Calculated properties

Calculations on monoclinic Bi$_{3}$S$_{4}$Br (#12) with r2SCAN meta-GGA yield a formation energy per atom of -0.46 eV/atom.
Calculations on rhombohedral MgTi(BO$_{3}$)$_{2}$ (#148) with r2SCAN meta-GGA yield a formation energy per atom of -2.92 eV/atom.
Calculations on monoclinic Au$_{3}$ScO$_{6}$ (#12) with r2SCAN meta-GGA yield a formation energy per atom of -1.09 eV/atom.
Calculations on monoclinic BaCaTaN$_{3}$ (#15) with r2SCAN meta-GGA yield a formation energy per atom of -1.35 eV/atom.